Simulation summary

c-In2O3, interstitial magnesium atom (Mg_{i}), charge state +2; HSE06; magnesium–indium separation for the 2nd through 4th closest neighboring indium atoms: 2.66 angstrom; bond-stretching force constant between magnesium and each of its 2nd to 4th closest indium atoms: 5.8 eV/Å²